[r²SCAN] rhombohedral W2Co3Ni3 (No. 155), +2.25% (0001) biaxial strain, out-of-plane dimension fixed: mean distance to the nearest neighbour = 2.387 Å, shortest distance from Co to its first shell of neighbours = 2.334 Å, longest distance from Co to its first shell of neighbours = 2.579 Å
[r²SCAN] Bi2YS4Cl (C2/m), on the lattice of Bi2InS4Cl: mean distance to the nearest neighbour = 2.735 Å, mean distance from the Y site to its 6 nearest neighbours = 2.699 Å
[r²SCAN] Zr3Au3Zn3Al2Ga (P-1), on the lattice of Ti3Au3Zn3Al2Ga: mean distance to the nearest neighbour = 2.755 Å, mean distance from the Zr site to its 12 nearest neighbours = 2.806 Å
[r²SCAN] CuNi2AuIn2 (Cmmm), +3% uniaxial strain along [001], other dimensions held: mean distance to the nearest neighbour = 2.605 Å, shortest distance from Au to its first shell of neighbours = 2.565 Å, longest distance from Au to its first shell of neighbours = 3.584 Å
[r2SCAN+D3(BJ)] NbMo3Se7Te (P3m1), +2% biaxial strain in the (0001) plane, other dimensions held: mean distance to the nearest neighbour = 2.577 Å, shortest distance from Te to its first shell of neighbours = 2.716 Å, longest distance from Te to its first shell of neighbours = 2.716 Å
[GGA-PBEsol] cubic CuTi (No. 221), constrained to the CuHf lattice: mean distance to the nearest neighbour = 2.764 Å, mean distance from the Ti site to its 8 nearest neighbours = 2.764 Å
[r²SCAN] monoclinic Nb6Cr (No. 12), +3% (010) biaxial strain, out-of-plane dimension fixed: mean distance to the nearest neighbour = 2.773 Å, shortest distance from Nb to its first shell of neighbours = 2.731 Å, longest distance from Nb to its first shell of neighbours = 3.506 Å
[GGA-PBEsol] tetragonal FeAg9Zn2 (No. 123), constrained to the FePd9Zn2 lattice: mean distance to the nearest neighbour = 2.712 Å, mean distance from the Ag site to its 12 nearest neighbours = 2.716 Å
[r²SCAN] trigonal Sr6Pt2Au (No. 162), +2.4% (0001) biaxial strain, out-of-plane dimension fixed: mean distance to the nearest neighbour = 3.070 Å, shortest distance from Sr to its first shell of neighbours = 3.049 Å, longest distance from Sr to its first shell of neighbours = 3.238 Å
[GGA-PBEsol] monoclinic AgSnZnMnSe4 (No. 5), 120° spiral spin structure: mean distance to the nearest neighbour = 2.507 Å
[HSE] PbHg2ZnSe4 (R3m), on the lattice of PbHg2ZnS4: mean distance to the nearest neighbour = 2.539 Å, mean distance from the Se site to its first shell of neighbours = 2.574 Å
[r²SCAN] rhombohedral Hg4ZnSe2Te3 (No. 160), +1.5% [0001]/[1-100] shear strain: mean distance to the nearest neighbour = 2.716 Å, shortest distance from Hg to its first shell of neighbours = 2.660 Å, longest distance from Hg to its first shell of neighbours = 2.811 Å